DFT results

[DD-RSH-CAM] zinc-blende GaP in F-43m, Co on Ga's site: closest cobalt–phosphorus distance, charge state 0 = 2.36 angstrom, Co off-site displacement, q = 0 = 0.02 angstrom, closest cobalt–phosphorus distance, charge state -1 = 2.36 angstrom, Co off-site displacement, q = -1 = 0.03 angstrom